First-principles data

GaAs (F-43m), As_Ga substitutional defect in the Ga core of a 60° full dislocation, Burgers vector 1/2⟨110⟩, line along ⟨110⟩, glide plane (111), core structure: glide set, with a 5/7 ring and a single period, one defect per 16.0 Å of line / DFT (r2SCAN) / d_min(As–X) in bulk, X = any neighboring atom, charge state +1: 2.55 Å / Löwdin charge of As in the bulk, charge state +1: 0.22 e / Hirshfeld-projected atomic moment of arsenic in the bulk for defect charge +1: 0.07 Bohr magnetons